InGaZnO₄ (amorphous, low density, 5.53 g/cm³), 96 O atoms, pristine structure from quench run 3 / LAK on r2SCAN geometries (remark: such values missed their lab check; a learned potential made the glass) / average absolute nuclear quadrupole coupling constant C_Q of ¹⁷O across all sites: 3.66 MHz / average absolute ¹⁷O NQCC (C_Q) across the 54 sites bonded to 3 metal cations: 4.52 MHz / average absolute ¹⁷O NQCC (C_Q) across the 40 sites bonded to 4 metal cations: 2.50 MHz
gaseous Sn(iPr)(NMe2)2, name: bis(dimethylamido)(isopropyl)tin / binary-encounter-Bethe (BEB) theory on Hartree-Fock orbitals with an ωB97M-V threshold (remark: not checked against measurements) / total EI cross section (8 eV): 0.255 Å² / total EI cross section (10 eV): 0.867 Å² / total EI cross section (12 eV): 1.96 Å² / total EI cross section (15 eV): 4.28 Å² / total EI cross section (20 eV): 10.2 Å² / total EI cross section (30 eV): 19.0 Å²
bixbyite indium oxide, N at the O position (N_O), charge +3, spin 1, about C1 symmetry, nucleus: In with 5 O at 2.09 to 2.19 Å, 3.43 Å from the atom with the most spin / r2SCAN on HSE06 geometries (remark: the isotropic part lacks core polarization) / A_iso(¹¹⁵In): -5.32 MHz / ¹¹⁵In dipolar hyperfine coupling T (A∥ = A_iso + 2T): 2.20 MHz
TaI₂ adsorbed on the (101̄2) facet of TaSi₂ with Si as the terminating layer / r2SCAN+rVV10//rev-vdW-DF2 (remark: the same calculation in rev-vdW-DF2 missed its lab check; the surface itself rearranges) / reaction energy of formation from solid tantalum, gaseous HI and gaseous H₂: -3.52 eV